Calculations on TaVSe5 (Pm) (+2% biaxial strain in the (001) plane, other dimensions held) with GLLB-SC yield a hole conductivity effective mass (directional harmonic mean) of 1.369 m₀. With LAK, we obtain for Au3PS4 (Pmn21) (on the lattice of Ag3PS4) a hole conductivity effective mass (directional harmonic mean) of 0.820 m₀. With WC, we obtain for BaSrPb$_2$O$_6$ (Imm2, orthorhombic) a hole conductivity effective mass (directional harmonic mean) of 2.159 m₀. Calculations on GeSi$_2$O$_6$ (C2, monoclinic) (+0.8% uniaxial strain along [001]) with DFT (LDA) (remark: doubtful) yield a hole conductivity effective mass (directional harmonic mean) of 3.382 m₀.